Simulation summary

crystal  system  functional  remark  result
gaseous Co(CO)3⁺  triplet, cation of: tricarbonylcobalt  ωB97X-D3(BJ)  -  Hirshfeld charge on the Co atom 0.35 e; least positive Hirshfeld charge on one carbonyl ligand 0.20 e; most positive Hirshfeld charge on one carbonyl ligand 0.23 e; Hirshfeld spin population on the Co atom 1.94; lowest Hirshfeld spin population on one carbonyl ligand 0.01; highest Hirshfeld spin population on one carbonyl ligand 0.03
gaseous CoCl2(NCMe)⁻  triplet, in loosely held pieces, anion of: (acetonitrile)dichlorocobalt  ωB97X-D3(BJ)  -  Hirshfeld charge on the Co atom -0.06 e; Hirshfeld charge on each Cl atom -0.42 e; Hirshfeld spin population on the Co atom 1.93; Hirshfeld spin population on each Cl atom 0.04
gaseous CoH2F⁺  quartet, rearranged, cation of: fluorodihydridocobalt  ωB97X-D3(BJ)  -  Hirshfeld charge on the Co atom 0.95 e; Hirshfeld charge on each H atom 0.13 e; Hirshfeld charge on the F atom -0.20 e; Hirshfeld spin population on the Co atom 2.76; Hirshfeld spin population on each H atom 0.01; Hirshfeld spin population on the F atom 0.22
gaseous CoI⁻  quartet, anion of: cobalt monoiodide  ωB97X-D3(BJ)  a ground state's spin is unsure  Hirshfeld charge on the Co atom -0.48 e; Hirshfeld charge on the I atom -0.52 e; Hirshfeld spin population on the Co atom 2.89; Hirshfeld spin population on the I atom 0.11
gaseous Co(acac)⁺  quartet, cation of: (acetylacetonato)cobalt  ωB97X-D3(BJ)  -  Hirshfeld charge on the Co atom 0.85 e; Hirshfeld charge on the acetylacetonato ligand 0.15 e; Hirshfeld spin population on the Co atom 2.71; Hirshfeld spin population on the acetylacetonato ligand 0.30
gaseous CoCl2(OMe2)⁻  triplet, in loosely held pieces, anion of: dichloro(dimethyl ether)cobalt  ωB97X-D3(BJ)  -  Hirshfeld charge on the Co atom -0.06 e; Hirshfeld charge on each Cl atom -0.43 e; Hirshfeld spin population on the Co atom 1.93; Hirshfeld spin population on each Cl atom 0.04
gaseous CoOI  name: iodooxocobalt  ωB97X-D3(BJ)  -  Hirshfeld charge on the Co atom 0.50 e; Hirshfeld charge on the O atom -0.28 e; Hirshfeld charge on the I atom -0.21 e; Hirshfeld spin population on the Co atom 2.87; Hirshfeld spin population on the O atom 1.02; Hirshfeld spin population on the I atom 0.11
gaseous Co(CO)  name: carbonylcobalt  ωB97X-D3(BJ)  -  Hirshfeld charge on the Co atom 0.10 e; Hirshfeld charge on the carbonyl ligand -0.10 e; Hirshfeld spin population on the Co atom 1.14; Hirshfeld spin population on the carbonyl ligand -0.14
gaseous Co(CO)(NO)(SMe2)⁺  doublet, cation of: carbonyl(dimethyl sulfide)(nitrosyl)cobalt  ωB97X-D3(BJ)  -  Hirshfeld charge on the Co atom 0.26 e; Hirshfeld charge on the carbonyl ligand 0.19 e; Hirshfeld charge on the nitrosyl ligand 0.15 e; Hirshfeld charge on the dimethyl sulfide ligand 0.41 e; Hirshfeld spin population on the Co atom 1.81; Hirshfeld spin population on the carbonyl ligand 0.00
gaseous CoF(OH)⁺  quintet, cation of: fluoro(hydroxo)cobalt  ωB97X-D3(BJ)  -  Hirshfeld charge on the Co atom 1.05 e; Hirshfeld charge on the F atom -0.15 e; Hirshfeld charge on the hydroxo ligand 0.10 e; Hirshfeld spin population on the Co atom 3.12; Hirshfeld spin population on the F atom 0.30; Hirshfeld spin population on the hydroxo ligand 0.58
gaseous CoF(NH2)  name: amidofluorocobalt  ωB97X-D3(BJ)  -  Hirshfeld charge on the Co atom 0.55 e; Hirshfeld charge on the F atom -0.37 e; Hirshfeld charge on the amido ligand -0.18 e; Hirshfeld spin population on the Co atom 2.73; Hirshfeld spin population on the F atom 0.08; Hirshfeld spin population on the amido ligand 0.19
gaseous Co(iPr-amd)⁻  quartet, anion of: (N,N'-diisopropylacetamidinato)cobalt  ωB97X-D3(BJ)  a ground state's spin is unsure  Hirshfeld charge on the Co atom -0.42 e; Hirshfeld charge on the N,N'-diisopropylacetamidinato ligand -0.58 e; Hirshfeld spin population on the Co atom 2.83; Hirshfeld spin population on the N,N'-diisopropylacetamidinato ligand 0.16
gaseous Co(SiCl3)(CO)4  name: tetracarbonyl(trichlorosilyl)cobalt  ωB97X-D3(BJ)  -  Hirshfeld charge on the Co atom -0.10 e; Hirshfeld charge on the trichlorosilyl ligand -0.11 e; least positive Hirshfeld charge on one carbonyl ligand 0.04 e; most positive Hirshfeld charge on one carbonyl ligand 0.08 e
gaseous Co(CO)2(NO)(NCMe)  name: (acetonitrile)dicarbonyl(nitrosyl)cobalt  ωB97X-D3(BJ)  -  Hirshfeld charge on the Co atom 0.02 e; Hirshfeld charge on each carbonyl ligand -0.01 e; Hirshfeld charge on the nitrosyl ligand -0.20 e; Hirshfeld charge on the acetonitrile ligand 0.20 e
gaseous CoCp(PH3)⁻  doublet, anion of: (cyclopentadienyl)(phosphine)cobalt  ωB97X-D3(BJ)  -  Hirshfeld charge on the Co atom -0.20 e; Hirshfeld charge on the cyclopentadienyl ligand -0.56 e; Hirshfeld charge on the phosphine ligand -0.24 e; Hirshfeld spin population on the Co atom 1.14; Hirshfeld spin population on the cyclopentadienyl ligand 0.01; Hirshfeld spin population on the phosphine ligand -0.15
gaseous CoHCl2⁺  quartet, rearranged, cation of: dichlorohydridocobalt  ωB97X-D3(BJ)  -  Hirshfeld charge on the Co atom 0.68 e; Hirshfeld charge on the H atom 0.21 e; least positive Hirshfeld charge on one Cl atom -0.07 e; most positive Hirshfeld charge on one Cl atom 0.19 e; Hirshfeld spin population on the Co atom 2.74; Hirshfeld spin population on the H atom 0.00